Simulation summary

ωB97M-V/SMD//B3LYP-D4 with no outer waters predicts that [Cu(HO<sub>2</sub>)<sub>3</sub>(H<sub>2</sub>O)]⁻(aq) (square planar, doublet, ligand bound by 3 O, protonated at O ×3; ligand, in any protonation state: peroxide) has a lowest Wiberg bond order from Cu to the ligand's O of 0.26, a highest Wiberg bond order from Cu to the ligand's O of 0.30 and a Wiberg bond order between Cu and coordinated water of 0.15.